When BaF10Ga2Sr (space group Imm2, #44) is calculated with r2SCANh, the computed band gap is 7.04 eV.

When MnPd6V (space group P4/mmm, #123) is calculated with MACE-MPA-0 (machine-learned potential), the lowest zone-centre optic mode frequency (negative when imaginary) is 66.20 cm-1.